Calculated properties

PbCdSe2 in #8 | PET-OMAD-S (machine-learned potential) (remark: without LO-TO splitting) | highest Γ-point phonon frequency: 157 cm-1
CdTe2 in #205 | DFT (PBEsol) (remark: without LO-TO splitting) | highest Γ-point phonon frequency: 177 cm-1
Ni3PdGe4 in #6 | SevenNet-0 (machine-learned potential) (remark: without LO-TO splitting) | highest Γ-point phonon frequency: 253 cm-1
Li2CuBr3 in #164 | DFT (PBEsol) (remark: without LO-TO splitting) | highest Γ-point phonon frequency: 356 cm-1
TiSiO4 in #65, (010) plane strained biaxially by -2.25% | PET-OMat-S (machine-learned potential) (remark: without LO-TO splitting) | highest Γ-point phonon frequency: 875 cm-1
NiAs-type NiBi, +1% [0001] uniaxial strain | DFT-LDA (remark: without LO-TO splitting) | highest Γ-point phonon frequency: 218 cm-1
LiCoF4 in P21/c, -2% uniaxial strain along [100] | r2SCAN meta-GGA (remark: not the ground state; without LO-TO splitting) | highest Γ-point phonon frequency: 598 cm-1
Hg3ZnTe4 in #115, (001) plane strained biaxially by +1.2% | DFT-LDA (remark: without LO-TO splitting) | highest Γ-point phonon frequency: 170 cm-1